Simulation summary

compound, case, functional, remark, equilibrium defect charge state for E_F at the orthorhombic Hf₀.₅Zr₀.₅O₂ VBM [e], most stable charge state for E_F at the conduction band minimum of orthorhombic Hf₀.₅Zr₀.₅O₂ [e]
vacant O site near the interface of orthorhombic-phase Hf₀.₅Zr₀.₅O₂(100) on amorphous SiO₂, "z = 4.6 Å into a-SiO₂ (z = 0 at interface 2), bonding neighbors: 2 Si", TASK, one site in one model; shallow levels aren't counted, 2, 0.00